First-principles data

* low-density amorphous InGaZnO4 (4.75 g/cm³), Zn atom (bonded to 4 O; 2.40 Å from the defect) at interstitial H (charge -1; as a hydroxyl; nearest metals Zn at 2.4 Å, Zn at 2.4 Å, Zn at 2.5 Å, Zn at 2.5 Å and Ga at 2.6 Å): DFT-r2SCAN (remark: not checked against measurements; a learned potential made the glass; it may ionize in a larger cell; metals trap two of the electrons, and in HSE06 such forms are almost never as stable as charge +1; without the cell's charged background, about 0.2 eV higher per unit of positive charge; with the core hole its sign may differ) initial-state ΔBE(Zn 1s) vs. the Zn mean in the defect-free film 0.13 eV, initial-state Zn 1s core-level binding energy shift relative to the same atom in the defect-free structure -0.08 eV
* 1,2,4-triazole adsorbed on amorphous SiO2 with 4.1 F per nm², coverage 0.69 per nm², intact: ωB97M-V//r²SCAN+rVV10 (remark: not checked against measurements; one small patch, and a learned potential made the glass; the surface is metastable, as it has a lower form) adsorption energy (negative if bound) -0.65 eV
* adsorbate-free Mo(110), C atom (bonded to 3 H and C) of intact adsorbed EtCOOH, adsorption density 0.89 nm⁻²: r²SCAN ΔSCF on r²SCAN+rVV10 geometries (remark: not checked against measurements) C 1s core-level shift vs. C bonded to 3 H and C in gaseous propanoic acid (adsorbate-free surface work function added) -1.55 eV, initial-state part of the C 1s shift (relative to C bonded to 3 H and C in gaseous EtCOOH, after adding the adsorbate-free surface's work function) 0.74 eV, final-state (screening) part of the C 1s shift (relative to C bonded to 3 H and C in gaseous EtCOOH, after adding the adsorbate-free surface's work function) -2.29 eV
* bare Ru(0001), reaction HfCl4 → HfCl3* + Cl* at a full inhibitor layer of butanoic acid (bound by nPrCOOH → C4H7O2* + ½ H2; 6.3 per nm²), less one molecule per cell,, 1.57 nm² cell, gas at 10 Pa: transition-state theory on r²SCAN+rVV10 (remark: not checked against measurements; from a constrained structure, not a true saddle; includes a rearrangement of the surface; the inhibitors move aside, over an unknown barrier; the top may be a constrained point on the way into the layer; with estimated vibrations) log10 of the reverse rate constant in s⁻¹ at 250 °C -10.2
* beta-silicon nitride [P6_3/m, No. 176], vacancy-titanium pair (V_N–Ti_Si), charge -3, spin 1, on the N site with 3 Si at a mean 1.74 Å, about Cs symmetry, nucleus: Ti with 3 N at 2.02 to 2.11 Å and 2 Si at 2.48 Å, part of the defect and with the most spin: r²SCAN on HSE06 geometries (remark: the ground state is unsure) spin-up minus spin-down electron count in the atom's Voronoi cell 1.233 electrons
* monoclinic hafnium oxide, silicon-carbon pair (Si_Hf–C_O), charge +1, spin 1/2, on the O site with 4 Hf at a mean 2.20 Å, about C1 symmetry, nucleus: O with 3 Hf at 2.06 to 2.14 Å, 2.7 Å from the atom with the most spin: DD-PBE0 on HSE06 geometries (remark: this charge is never the stable one) isotropic part of the ¹⁷O hyperfine tensor -16.4 MHz, anisotropic part b of the ¹⁷O hyperfine interaction (A∥ = a_iso + 2b) -3.91 MHz, ¹⁷O quadrupole coupling constant -1.05 MHz, spin-up minus spin-down electron count in the atom's Voronoi cell 0.026 electrons
* 4H-silicon carbide, vacancy-arsenic pair (V_C–As_Si), 4H polytype, charge +2, spin 1/2, on the hexagonal site of C and the hexagonal site of Si, about C3v symmetry, nucleus: C with 3 Si at 1.89 to 1.90 Å and 1 As at 1.95 Å, 1.95 Å from the atom with the most spin, mean of 3 alike: r²SCAN on HSE06 geometries spin-up minus spin-down electron count in the atom's Voronoi cell 0.049 electrons
* otherwise H-covered Si(001)-2×1 with rebonded SB steps, reaction C2H4(g) → C2H4* (addition to dangling bonds; one C atom bonds to each site) at two neighbouring rebonded atoms at a step's foot (bare Si and bare Si), 4.73 nm² cell: r²SCAN+rVV10 (remark: not checked against measurements) reaction energy relative to the separated reactants -2.64 eV
* wurtzite Al0.67Sc0.33N co-doped with Zn (4.17% of cation sites) and Ti (4.17% of cation sites), zero stress, one Al28Sc16Ti2Zn2N48 SQS supercell, best unconstrained minimum-energy path found for switching 48 f.u.: DFT-r2SCAN (remark: not checked against measurements; its saddle is one of uniform reversal) ferroelectric switching energy barrier 61.7 meV per formula unit
* Ni(110) + 23.6 H/nm² (adsorbed on the bare surface), removal of one surface atom as Ni(g), 0.68 nm² surface cell: RPBE//r²SCAN+rVV10 (remark: not checked against measurements; an upper bound; its electronic state is in doubt) E_removal (easiest site found, any ligands from the surface) 4.44 eV
* adsorbate-free Cu(111), surface Cu atom (bonded to 9 Cu, and to C of the adsorbate; 0.1 Å above the adsorbate-free surface's top heavy atom; Cu-Cu 2.50 to 2.59 Å, Cu-adsorbate C 2.40 Å; one of 2 alike) beside reacted Cr(CO)6 (split into C5CrO5 (on Cu) and CO (on Cu)), adsorption density 1.14 nm⁻²: RPBE ΔSCF on r²SCAN+rVV10 geometries (remark: its lab check passed, but had no case like this; other products may be lower) Cu 2p3/2 core-level binding energy (CLBE, Fermi-level reference, aligned to one measured peak) 932.66 eV, Cu 2p3/2 relative binding energy (substrate line set to zero) -0.15 eV
* Hf(NMe2)4 adsorbed on bare Rh(111), coverage 1.01 per nm², intact: rev-vdW-DF2 (remark: the same calculation in r2SCAN+rVV10 missed its lab check) adsorption energy (negative if bound) -3.37 eV
* the fcc Cu(111) / bcc Mo(110) junction, listed from the bottom up, matched at 10:8 surface cells, strained by up to 0.9%, each crystal's close-packed rows turned from the last one's by 6°: DFT-PBEsol (remark: the same calculation in r2SCAN missed its lab check; an idealized interface) work of adhesion between lower Cu and upper Mo 3.82 J/m²
* gas-phase dissociative electron attachment e⁻ + HfCl3(OSiMe3) → HfCl2(OSiMe3) + Cl⁻: B2GP-PLYP-D3(BJ)//ωB97X-D3(BJ) (remark: not checked against measurements) thermodynamic threshold (T = 0 K) 1.84 eV
* rock-salt zirconium nitride, O_i migration, path: the lowest for long-range travel: RPBE (remark: not checked against measurements) ΔP_min, lowest principal value of the transition-state elastic dipole tensor less the orientational average of the ground-state one (P > 0 for expansion) -16.9 eV, ΔP2 (ΔP1 ≤ ΔP2 ≤ ΔP3), principal values of the saddle-point elastic dipole minus the orientation-averaged ground-state dipole, positive = expansive 11.8 eV, largest principal value of the saddle-point elastic dipole tensor relative to the orientationally averaged ground-state dipole tensor (positive for lattice expansion) 20.4 eV
* solid C8H18Si2 (SMILES C[Si](C)(C)C#C[Si](C)(C)C), molecular crystal, space group P21/c, 2 formula units per primitive cell: r²SCAN-D4//rev-vdW-DF2 (remark: the same calculation in rev-vdW-DF2 missed its lab check on differences between like compounds; melting and decomposition are ignored; a very soft mode may overstate the entropy and pressure) log10 vapour pressure (Pa) at -25 °C 1.8, log10 vapour pressure (Pa) at 25 °C 4.2, log10 vapour pressure (Pa) at 75 °C 5.9, solid–vapour equilibrium temperature at 1 Torr 254 K
* electron-impact cracking of SeO(OH) gas to Se(OH)⁺ + O + 2e⁻: ωB97M-V//ωB97X-D3(BJ) (remark: not checked against measurements) thermodynamic threshold (T = 0 K) 13.17 eV
* hydroxylated monoclinic ZrO2(-111) with 4.5 bridging OH nm⁻², reaction [C4H8O]H* + Hf(NMe2)4 → [C4H8O]Hf(NMe2)3* + HNMe2 (Hf(NMe2)4 = tetrakis(dimethylamido)hafnium) at a full inhibitor layer of butanal (bound by butanal + H* → C4H9O*; 3.0 per nm²), less one molecule per cell,, 1.33 nm² supercell: r²SCAN+rVV10 (remark: not checked against measurements) reaction energy to the adsorbed products, relative to the separated reactants -1.63 eV
* Cl occupying the oxygen site in a-Ga2O3, at an O site with original Ga–O bond lengths of 1.81, 1.89 and 1.90 Å, EF at the CBM, referenced to ½Cl2 and ½O2: DFT-r2SCAN (remark: a learned potential made the glass; not checked against measurements; one site in one model; the ion has left its site, so it's more like an interstitial near a neutral vacancy) formation energy of the defect in the -1 charge state 2.92 eV
* adsorbate-free Ir(111), surface Ir atom (bonded to 9 Ir, and to Cl of the adsorbate; level with the adsorbate-free surface's top heavy atom; one of 6 alike) beside the adsorbed product of the step MoO2Cl* → MoO2* + Cl* (earlier: MoO2Cl2 dissociates at its bond to Cl), adsorption density 0.98 nm⁻²: PBEsol ΔSCF on r²SCAN+rVV10 geometries (remark: its lab check passed, but had no case like this; the product may have lower forms) Ir 4f7/2 core-level binding energy (CLBE, Fermi-level reference, aligned to one measured peak) 60.51 eV, Ir 4f7/2 relative binding energy (substrate line set to zero) -0.30 eV
* Na single atom on defective free-standing 1H-WSe2 monolayer with a four-atom vacancy (1 W + 3 neighbouring Se) cut from the upper side: r²SCAN+rVV10 (remark: this method missed its lab check) −ΔE_ads at the most stable site, relative to the free atom 2.32 eV, energy at the top of the pass-through barrier, relative to the atom far from the sheet -1.15 eV, energy relative to bulk Na at its deepest site -1.19 eV, saddle-point energy for Na permeation through the sheet, relative to bulk Na -0.02 eV, relative energy of the deepest site (zero: adatom on pristine sheet) -1.52 eV, energy relative to an adatom on the pristine sheet at the transition state for passing through -0.35 eV
* V adatom on free-standing 1H-MoS2 monolayer with a Mo monovacancy, transition state for permeation through the layer: r²SCAN+rVV10 distance from the sheet's mid-plane 1.89 angstrom, Bader charge of V 1.36 e, Hirshfeld atomic spin moment, V 2.06 μB, M_tot 1 μB, shortest V-S distance 2.20 angstrom, structural deformation energy of the sheet 0.64 eV
* phenol adsorbed on bare CoSi2(111), ending in a Si-Co-Si trilayer, coverage 0.91 per nm², intact: r²SCAN+rVV10 surface deformation energy 0.48 eV, E_def(adsorbate) 1.87 eV, interaction energy of adsorbate and substrate frozen in their adsorbed geometries -3.19 eV, ΔEc,nl on adsorption (nonlocal dispersion term) -0.59 eV
* interstitial O in amorphous In-Ga-Zn oxide (In:Ga:Zn = 10:1:1), at a site where it rests at charge 0 as a peroxide ion, with O bonded to Ga at 1.87 Å, In at 2.24 Å, and O bonded to In at 2.21 Å, In at 2.30 Å, Fermi level at the conduction band minimum, against ½O2: DFT-r2SCAN (remark: a learned potential made the glass; not checked against measurements, and a related check on crystals missed; a single hole may be bound too weakly; one site in one model) formation energy of the defect in the -1 charge state 1.12 eV